Calculated properties

Formula	Symmetry	Method	Remark	Result	lab value
trigonal B2Br3CdDy3F2H8O2	P3, no. 143	r²SCAN+rVV10	-	minimum energy spacing between the highest and second-highest valence bands near the band edge 0.00 eV; minimum eigenvalue of the hole effective-mass tensor 1.25 m₀; splitting between the spin-up and spin-down valence band maxima 0.00 eV; splitting between the top two valence bands at the VBM 0.00 eV	-
14H-CSi	P3m1, no. 156	r2SCAN meta-GGA	-	minimum energy spacing between the highest and second-highest valence bands near the band edge 0.00 eV; minimum eigenvalue of the hole effective-mass tensor 1.18 m₀; hole effective mass in the heaviest direction 2.89 m₀; splitting between the spin-up and spin-down valence band maxima 0.00 eV; splitting between the top two valence bands at the VBM 0.00 eV	CSi (4H, P63mc): hole mass = 1 m_e (density-of-states)
triclinic yttrium aluminum oxide (Y4Al4O11)	P1, no. 1	r2SCAN meta-GGA	or more	minimum energy spacing between the highest and second-highest valence bands near the band edge 3.00 eV; splitting between the top two valence bands at the VBM 3.00 eV	-
trigonal FHMg5O5	P-3m1, no. 164	r²SCAN+rVV10	-	minimum energy spacing between the highest and second-highest valence bands near the band edge 0.00 eV; minimum eigenvalue of the hole effective-mass tensor 2.49 m₀; splitting between the spin-up and spin-down valence band maxima 0.00 eV; splitting between the top two valence bands at the VBM 0.00 eV	-